Computed values

formula	space group	functional	remark	electronic density of states near the Fermi level (within about 0.2 eV) [states/eV per atom]
silver indium telluride	R3̄m, no. 166	DFT-LDA	doubtful	0.514